[r2SCAN] HfNi₄Cu (F4̄3m), with the lattice vectors of TaNi₄Cu: electron-phonon coupling constant λ = 0.171, electrons' mean free path at 300 K = 9.472 nm